DFT results

B19 TiPt (Pmma), +2% biaxial strain in the (100) plane, other dimensions held / OFR2 / density of states within about 0.2 eV of the Fermi level: 1.007 states/eV per atom / mean Fermi velocity: 3.073 10⁵ m/s
Ti2GaC MAX phase (P63/mmc), -2.4% uniaxial strain along [0001] / DFT-PBEsol / density of states within about 0.2 eV of the Fermi level: 0.341 states/eV per atom / energy relative to the unstrained cell: 6.637 meV/atom / uniaxial stress, positive in tension: -6.459 GPa
Mg3Pt2Ga4 (C2/m) / DFT-PBEsol / density of states within about 0.2 eV of the Fermi level: 0.272 states/eV per atom
Mo3Pd (Pm-3n) / TM / density of states within about 0.2 eV of the Fermi level: 0.984 states/eV per atom
BaCu2O3 (Cmmm) / DFT-r2SCAN / density of states within about 0.2 eV of the Fermi level: 0.294 states/eV per atom
Pt5Au (P4/mmm) / DFT-PBEsol / density of states within about 0.2 eV of the Fermi level: 1.468 states/eV per atom / shear modulus (Hill average): 58.25 GPa / Young's modulus (Hill average): 162.7 GPa / elastic constant C11: 363.6 GPa / elastic constant C12: 203.3 GPa / elastic constant C13: 230.6 GPa
PtCo3Ge2 (P-6m2) / N12 / density of states within about 0.2 eV of the Fermi level: 0.845 states/eV per atom / spin polarisation near the Fermi level: -19.12 % / largest spin moment on one atom: 0.536 μB
AlB2-type hafnium diboride, [1-100] axis strained uniaxially by +1% / DFT-HSE06 / density of states within about 0.2 eV of the Fermi level: 0.083 states/eV per atom
Ba2SrInO (P4/mmm) / LAK / density of states within about 0.2 eV of the Fermi level: 0.688 states/eV per atom
SnZrSe3Te (Pm) / r2SCAN+rVV10 / density of states within about 0.2 eV of the Fermi level: 0.164 states/eV per atom
Mg3TaAu4 (P4/mmm), lattice parameters set to Mg3HfAu4 values / DFT (LDA) / density of states within about 0.2 eV of the Fermi level: 0.424 states/eV per atom
Cr2PdTe6 (P-31m), at 8 GPa / DFT (LDA) / density of states within about 0.2 eV of the Fermi level: 0.420 states/eV per atom / spin polarisation near the Fermi level: 35.76 % / largest spin moment on one atom: 2.419 μB
Cd5S3SeTe (R3m), at 8 gigapascals / DFT-r2SCAN / density of states within about 0.2 eV of the Fermi level: 0.101 states/eV per atom
InAl3N3As (P3m1) / DFT-r2SCAN / density of states within about 0.2 eV of the Fermi level: 0.109 states/eV per atom
MgSc2TiO (P4/mmm), lattice parameters set to MgSc2ZrO values / mBEEF / density of states within about 0.2 eV of the Fermi level: 0.816 states/eV per atom
epsilon-titanium(II) oxide, -1.5% (0001) biaxial strain / DFT (LDA) (remark: doubtful: the average over energy may be far from the value at the Fermi level itself, and can even change the other way) / density of states within about 0.2 eV of the Fermi level: 0.180 states/eV per atom
W2C (tungsten hemicarbide) (P-31m), [0001] axis strained uniaxially by -0.8% / TASK / density of states within about 0.2 eV of the Fermi level: 0.521 states/eV per atom
Au2CuSn4 (C2/m), at 1 GPa / WC / density of states within about 0.2 eV of the Fermi level: 0.316 states/eV per atom
Co2In2SnSb (R3m) / r2SCAN+rVV10 / density of states within about 0.2 eV of the Fermi level: 0.660 states/eV per atom
Mo2CrTaN4 (P-3m1), lattice parameters set to Mo2CrRuN4 values / r2SCAN+rVV10 / density of states within about 0.2 eV of the Fermi level: 0.432 states/eV per atom
NbW2Pt2Al4 (C222), at 2 gigapascals / MS2 (remark: doubtful: the average over energy may be far from the value at the Fermi level itself, and can even change the other way) / density of states within about 0.2 eV of the Fermi level: 0.680 states/eV per atom
Ni2CuSe6 (C2/m), -2% uniaxial strain along [010] / HSE12 / density of states within about 0.2 eV of the Fermi level: 0.364 states/eV per atom
Zr5Ru4In (P4/mmm), [100] axis strained uniaxially by -2.4% / DFT-PBEsol (remark: doubtful) / density of states within about 0.2 eV of the Fermi level: 0.428 states/eV per atom / energy relative to the unstrained cell: 8.788 meV/atom
Ir5NiCu4 (P3m1) / optB88-vdW / density of states within about 0.2 eV of the Fermi level: 1.074 states/eV per atom